First-principles data

We ran optB88-vdW//rev-vdW-DF2 on adsorbed SiClF on Si-terminated Mo5Si3(110) (remark: the same calculation in rev-vdW-DF2 missed its lab check) and found that its formation energy w.r.t. HF(g) + SiH4(g) + HCl(g) + H2(g) is -3.09 eV.
When oxygen interstitial (O_i) in a-In-Ga-Zn-O with In:Ga:Zn = 2:3:1 (EF = E_CBM, μ_O = ½E(O2), peroxide site, bond lengths at q = 0: O(1)–Ga 1.89 Å, O(1)–In 2.37 Å, O(2)–Ga 1.94 Å, O(2)–In 2.20 Å) is calculated with DD-PBE0 (remark: a learned potential made the glass; not checked against measurements, and a related check on crystals missed; one site in one model), the E^f (q = 0) is 1.02 eV and the E^f (q = -2) is -1.54 eV.
When Rh(CH3C(O)CHC(CH2)O)(CO)2 adsorbed on Si-terminated MnP-type RhSi(011) (axes b < a < c) is calculated with r2SCAN+rVV10//rev-vdW-DF2 (remark: the same calculation in rev-vdW-DF2 missed its lab check), the formation energy ΔEf with respect to solid rhodium and gaseous CH4, H2O and H2 is 7.87 eV.
We ran r2SCAN+rVV10//rev-vdW-DF2 on Ti(C6H6) adsorbed on Al-terminated γ-TiAl(110) (remark: the same calculation in rev-vdW-DF2 missed its lab check; the energy of spin polarization is rev-vdW-DF2's; the slab's lower magnetic state isn't used) and found that its formation energy, ΔE_form, using solid Ti, CH4 gas and H2 gas as references is 5.24 eV.
When SiI2CH2CHCH2 adsorbed on Co/Si-terminated CoSi(100) is calculated with r2SCAN+rVV10//rev-vdW-DF2 (remark: the same calculation in rev-vdW-DF2 missed its lab check; a pose with a barely broken bond is lower; some starts fell apart, so it may be short-lived; the slab's lower magnetic state isn't used), the formation energy w.r.t. CH4(g) + SiH4(g) + HI(g) + H2(g) is -1.41 eV.
We ran rev-vdW-DF2 on adsorbed NbF on Si-terminated NbSi2(10-12) (remark: this method missed its lab check) and found that its formation energy, ΔE_form, using solid Nb, HF gas and H2 gas as references is -1.82 eV.
When CCCC/RuSi(110) (CsCl-type, Ru/Si-terminated) is calculated with RPBE//rev-vdW-DF2 (remark: the same calculation in rev-vdW-DF2 missed its lab check; the surface itself rearranges), the formation energy (reference species: CH4(g), H2(g)) is 9.68 eV.
When an H2O impurity (one molecule, intact or as two OH) in amorphous 3:1:1 In-Ga-Zn oxide (at a site beside a void where it rests at charge 0 as two hydroxyls, with O bonded to Ga at 1.89 Å, In at 2.23 Å, and O bonded to Ga at 1.97 Å, In at 2.23 Å, Fermi level at the conduction band minimum, against water vapour) is calculated with DD-PBE0 (remark: a learned potential made the glass; not checked against measurements, and a related check on crystals missed; without dispersion; one site in one model), the E^f (q = 0) is -0.75 eV.